Calculated properties

PET-MAD-S 1.6 (machine-learned potential) run on PdGe3P2 in P1 finished: θ_D from elastic constants = 372.4 K
PET-MAD-S 1.6+D3(BJ) (machine-learned potential) run on Cu2HgSiTe4 in Pmn2_1 finished: θ_D from elastic constants = 201.8 K
DFT (PBEsol) run on ZrTi2Mn in P4/mmm finished: θ_D from elastic constants = 319.3 K
r2SCAN meta-GGA run on CsMgBi in P4/nmm finished: θ_D from elastic constants = 140.9 K
r2SCAN meta-GGA run on LaScCo2GeSi in Imm2 finished: θ_D from elastic constants = 326.1 K
r2SCAN meta-GGA run on K2SeSO8 in P1 finished: θ_D from elastic constants = 255.9 K
DFT (PBEsol) run on Y6GeTe3Se2 in C2/m finished: θ_D from elastic constants = 288.6 K
DFT (PBEsol) run on Zr6Ru5Pd in Immm finished: θ_D from elastic constants = 333.2 K
DFT (PBEsol) run on MnRuNiAl in F-43m finished: θ_D from elastic constants = 500.2 K
DFT (PBEsol) run on ZrTa5Mo6 in Immm finished: θ_D from elastic constants = 303.7 K
r2SCAN meta-GGA run on BaSrZrTaO6 in F-43m finished: θ_D from elastic constants = 494.6 K
r2SCAN meta-GGA run on Nb10CuRh in C2/m finished: θ_D from elastic constants = 322.5 K
MACE-MPA-0 (machine-learned potential) run on Ba2SrAlO in P4/mmm finished: θ_D from elastic constants = 246.5 K
DFT (PBEsol) run on HfZr2N in R-3m finished: θ_D from elastic constants = 334.5 K
PET-OMAD-S (machine-learned potential) run on Ag4B4TeSSe6 in P1 finished: θ_D from elastic constants = 236.8 K
DFT (PBEsol) run on Na4In3RhSe8 in R-3m finished: θ_D from elastic constants = 256.8 K
DFT (PBEsol) run on BaRh2In in R-3m finished: θ_D from elastic constants = 218.0 K
DFT (PBEsol) run on Pt5Al in C2/m finished: θ_D from elastic constants = 276.5 K
r2SCAN meta-GGA run on SrCaWO5 in P1 finished: θ_D from elastic constants = 292.8 K
r2SCAN meta-GGA run on Mg3Hf2ZrN6 in C2/m finished: θ_D from elastic constants = 642.8 K
DFT (PBEsol) run on Mg4Se3S in P-43m finished: θ_D from elastic constants = 260.6 K
PET-OMAD-S (machine-learned potential) run on Nb2As3 in C2/m finished: θ_D from elastic constants = 342.7 K
DFT-LDA run on ScAlN2 in P-4m2 finished: θ_D from elastic constants = 611.2 K
DFT (PBEsol) run on AlZrTaO6 in P4_2nm finished: θ_D from elastic constants = 609.9 K
DFT (PBEsol) run on AuCu2Zn in F222 finished: θ_D from elastic constants = 259.3 K
SevenNet-l3i5+D3(BJ) (machine-learned potential) run on Cu2CdSiTe4 in Pmn2_1 finished: θ_D from elastic constants = 188.8 K
r2SCAN meta-GGA run on Sr3MgIn2 in P2/m finished: θ_D from elastic constants = 208.2 K
PET-MAD-S 1.6 (machine-learned potential) run on La3PS2 in C2/m finished: θ_D from elastic constants = 317.1 K
DFT (PBEsol) run on NaLiCuAs in Ama2 finished: θ_D from elastic constants = 282.1 K, highest Γ-point phonon frequency of the simulation cell = 312.0 cm^-1
r2SCAN meta-GGA run on PbCdSn2Se4 in C2/m finished: θ_D from elastic constants = 205.5 K
MACE-MPA-0 (machine-learned potential) run on LiCdInTe2Se in P1 finished: θ_D from elastic constants = 170.2 K
DFT (PBEsol) run on ZnSnPBi in Cc finished: θ_D from elastic constants = 221.8 K